First-principles data

According to harmonic transition-state theory on rev-vdW-DF2, Si2H6* → SiH3SiH2* + H* on Cl-precovered, Si-terminated tetragonal WSi2(112) (8.0 Cl/nm²) (1.24 nm² cell) (remark: this method missed its lab check on clean surfaces' barriers; the surface itself rearranges; the layer has a lower arrangement that the search missed; the saddle has no imaginary mode on a rigid slab; may include a further rebuilding of the surface) has a log10 of the forward rate coefficient in s⁻¹ at 200 °C of 4.7, a log10 of the forward rate coefficient in s⁻¹ at 300 °C of 5.7 and a log10 of the forward rate coefficient in s⁻¹ at 400 °C of 6.3.
According to harmonic transition-state theory on RPBE//rev-vdW-DF2, the bond-breaking step MoF6* → MoF5* + fluorine adatom on molybdenum (110) with a preadsorbed CH3 density of 3.6 nm⁻² (1.12 nm² cell) (remark: it may split as it lands; the saddle is mainly another motion than the bond's breaking; may be too fast, as any rise to the separated fragments isn't counted; further bonds break past the saddle) has a log10 of the forward rate coefficient in s⁻¹ at 200 °C of 7.1, a log10 of the forward rate coefficient in s⁻¹ at 300 °C of 8.1 and a log10 of the forward rate coefficient in s⁻¹ at 400 °C of 8.8.
At the harmonic transition-state theory on optB88-vdW//rev-vdW-DF2 level, *N2O → *N2 + *O on Rh(111) predosed with chlorine to 6.0 atoms nm⁻² (1.01 nm² cell) (remark: the same calculation in rev-vdW-DF2 missed its lab check on clean surfaces' barriers) shows a log10 of the forward rate coefficient in s⁻¹ at 200 °C of 8.1, a log10 of the forward rate coefficient in s⁻¹ at 300 °C of 8.7, a log10 of the forward rate coefficient in s⁻¹ at 400 °C of 9.2, a log10 of the reverse rate constant in s⁻¹ at 300 °C, per site at unit coverages of -9.6 and a log10 of the reactive sticking coefficient at 300 °C, neglecting site blocking by the layer of -1.9.
According to harmonic transition-state theory on RPBE//rev-vdW-DF2, the Ir(acac)3* → Ir(CH3C(O)CC(CH3)O)(acac)2* + H* step on iridium (111) bearing 23.0 adsorbed B atoms per nm² (1.61 nm² cell, acac: acetylacetonate) (remark: the layer has a lower arrangement that the search missed; the barrier may be too high, as the path starts above the reactants' lowest state; the search may have missed a lower arrangement of the layer; may be too fast, as any rise to the separated fragments isn't counted) has a log10 of the forward rate coefficient in s⁻¹ at 200 °C of -13.6, a log10 of the forward rate coefficient in s⁻¹ at 300 °C of -9.2, a log10 of the forward rate coefficient in s⁻¹ at 400 °C of -6.0 and a log10 of the reactive sticking probability at 300 °C of -27.7.
According to harmonic transition-state theory on r2SCAN+rVV10//rev-vdW-DF2, Ni(CH2CHCH2)2(a) → Ni(CH2CHCH2)(CH2CCH2)(a) + H(a) on Si-terminated NiSi2(111) predosed to a coverage of 7.8 Cl atoms/nm² (1.15 nm² cell) (remark: the same calculation in rev-vdW-DF2 missed its lab check on clean surfaces' barriers; it may split as it lands; the surface itself rearranges; the layer rearranges into a higher form than its reference, and a lower one may exist; may be too fast, as any rise to the separated fragments isn't counted) has a log10 of the forward rate coefficient in s⁻¹ at 200 °C of -13.7, a log10 of the forward rate coefficient in s⁻¹ at 300 °C of -9.3 and a log10 of the forward rate coefficient in s⁻¹ at 400 °C of -6.2.
At the harmonic transition-state theory on rev-vdW-DF2 level, the reaction CHCHCC* → C2H2* + C2* on Co/Si-terminated CoSi2(110) (remark: this method missed its lab check on barriers) shows a log10 of the forward rate coefficient in s⁻¹ at 200 °C of 1.5, a log10 of the forward rate coefficient in s⁻¹ at 300 °C of 3.6, a log10 of the forward rate coefficient in s⁻¹ at 400 °C of 5.1 and a log10 of the reverse rate constant in s⁻¹ at 300 °C, per site at unit coverages of 4.9.
According to harmonic transition-state theory on optB88-vdW//rev-vdW-DF2, Hf(NH)F4* + H* → Hf(NH)F3* + HF* on HfN(100) (Hf/N termination) (remark: the same calculation in rev-vdW-DF2 missed its lab check on barriers; freeing the products takes more than this barrier; only an estimate, as no saddle converged; a reactant or product has no intact minimum) has a log10 of the forward rate constant in s⁻¹ at 200 °C, per site at unit coverages of -21.2, a log10 of the forward rate constant in s⁻¹ at 300 °C, per site at unit coverages of -15.2 and a log10 of the forward rate constant in s⁻¹ at 400 °C, per site at unit coverages of -10.9.
At the harmonic transition-state theory on RPBE//rev-vdW-DF2 level, the reaction Ru(C2H5)Cp(CO)2* + O* → Ru(C2H5)(CO)2* + cyclo[CH(O)CHCHCHCH]* on Ru(10-15) precovered with 5.9 O per nm² (1.69 nm² cell) (remark: the layer rearranges into a higher form than its reference, and a lower one may exist; the barrier may be far too high, as the path may not begin at the reactant's lowest pose; the search may have missed a lower arrangement of the layer; a lower path, on which other bonds change too, may exist; the barrier may be too low, as DFT didn't follow the whole path; a lower path may have been missed; DFT didn't follow the whole path; may be too fast, as any rise to the separated fragments isn't counted) shows a log10 of the forward rate constant in s⁻¹ at 200 °C, per site at unit coverages of -9.2, a log10 of the forward rate constant in s⁻¹ at 300 °C, per site at unit coverages of -5.3 and a log10 of the forward rate constant in s⁻¹ at 400 °C, per site at unit coverages of -2.5.
At the harmonic transition-state theory on RPBE//rev-vdW-DF2 level, H elimination from adsorbed SiHOCH3 to adsorbed SiOCH3 on Si-terminated ZrSi2(021) (lattice axes c < a < b) (remark: the barrier may be too low, as DFT didn't follow the whole path) shows a log10 of the forward rate coefficient in s⁻¹ at 200 °C of 13.0, a log10 of the forward rate coefficient in s⁻¹ at 300 °C of 13.1, a log10 of the forward rate coefficient in s⁻¹ at 400 °C of 13.1 and a log10 of the reverse rate constant in s⁻¹ at 300 °C, per site at unit coverages of 3.8.
According to harmonic transition-state theory on rev-vdW-DF2, the reaction Co(CO)4* → Co(CO)3* + CO* on Al/Co-terminated CoAl(110) precovered with 14.3 Al per nm² (0.91 nm² cell) (remark: this method missed its lab check on clean surfaces' barriers; the surface itself rearranges; no saddle was found on the path; may be too fast, as any rise to the separated fragments isn't counted) has a log10 of the forward rate coefficient in s⁻¹ at 200 °C of 8.4, a log10 of the forward rate coefficient in s⁻¹ at 300 °C of 9.0, a log10 of the forward rate coefficient in s⁻¹ at 400 °C of 9.4 and a log10 of the reactive sticking probability at 300 °C of 0.0.
According to harmonic transition-state theory on rev-vdW-DF2, the reaction Si3H8* → SiH3SiHSiH3* + H* on Si-terminated IrSi(011) (axes b < a < c) precovered with 2.5 CH2CHCH2 per nm² (1.57 nm² cell) (remark: this method missed its lab check on clean surfaces' barriers; it may split as it lands; the layer rearranges into a higher form than its reference, and a lower one may exist) has a log10 of the forward rate coefficient in s⁻¹ at 200 °C of 3.8, a log10 of the forward rate coefficient in s⁻¹ at 300 °C of 5.2 and a log10 of the forward rate coefficient in s⁻¹ at 400 °C of 6.2.
At the harmonic transition-state theory on optB88-vdW//rev-vdW-DF2 level, the fragmentation of surface-bound Ni(cyclo[CCHCHCHCH]) into Ni and cyclo[CCHCHCHCH] adsorbates on aluminum-terminated NiAl(100) (remark: the same calculation in rev-vdW-DF2 missed its lab check on barriers; the saddle has no imaginary mode on a rigid slab) shows a log10 of the forward rate coefficient in s⁻¹ at 200 °C of 8.8, a log10 of the forward rate coefficient in s⁻¹ at 300 °C of 9.6, a log10 of the forward rate coefficient in s⁻¹ at 400 °C of 10.2 and a log10 of the reverse rate constant in s⁻¹ at 300 °C, per site at unit coverages of 9.5.
At the harmonic transition-state theory on r2SCAN+rVV10//rev-vdW-DF2 level, the elementary step Zr(CH2)(CH3)* → Zr(CH3)* + CH2* on the Al-terminated D0₂₃-ZrAl3(110) slab (remark: the same calculation in rev-vdW-DF2 missed its lab check on barriers; the saddle has no imaginary mode on a rigid slab) shows a log10 of the forward rate coefficient in s⁻¹ at 200 °C of 1.6, a log10 of the forward rate coefficient in s⁻¹ at 300 °C of 3.6, a log10 of the forward rate coefficient in s⁻¹ at 400 °C of 5.0 and a log10 of the reverse rate constant in s⁻¹ at 300 °C, per site at unit coverages of 3.9.
According to harmonic transition-state theory on rev-vdW-DF2, CH2OH* → HCHO* + H* on the N-terminated ε-TaN(10-11) surface (remark: this method missed its lab check on barriers) has a log10 of the forward rate coefficient in s⁻¹ at 200 °C of 9.9, a log10 of the forward rate coefficient in s⁻¹ at 300 °C of 10.4, a log10 of the forward rate coefficient in s⁻¹ at 400 °C of 10.7 and a log10 of the reverse rate constant in s⁻¹ at 300 °C, per site at unit coverages of -6.1.
According to harmonic transition-state theory on optB88-vdW//rev-vdW-DF2, SiIN(C(CH3)(NCH3))(CH3)(ads) → Me-amd(ads) + SiI(ads) on NiSi(010) with Ni/Si termination (axes b < a < c) (Me-amd: N,N'-dimethylacetamidinate) (remark: the same calculation in rev-vdW-DF2 missed its lab check on barriers; the barrier may be too low, as DFT didn't follow the whole path) has a log10 of the forward rate coefficient in s⁻¹ at 200 °C of 9.8, a log10 of the forward rate coefficient in s⁻¹ at 300 °C of 10.2, a log10 of the forward rate coefficient in s⁻¹ at 400 °C of 10.5 and a log10 of the reverse rate constant in s⁻¹ at 300 °C, per site at unit coverages of 5.7.
According to harmonic transition-state theory on optB88-vdW//rev-vdW-DF2, the reaction CoCp2* → Co(cyclo[CCHCHCHCH])(Cp)* + H* on Co/Si-terminated CoSi(100) precovered with 14.1 Si per nm² (1.56 nm² cell) (remark: the same calculation in rev-vdW-DF2 missed its lab check on clean surfaces' barriers; may be too fast, as any rise to the separated fragments isn't counted) has a log10 of the forward rate coefficient in s⁻¹ at 200 °C of 7.5, a log10 of the forward rate coefficient in s⁻¹ at 300 °C of 8.4, a log10 of the forward rate coefficient in s⁻¹ at 400 °C of 9.0 and a log10 of the reactive sticking probability at 300 °C of -0.2.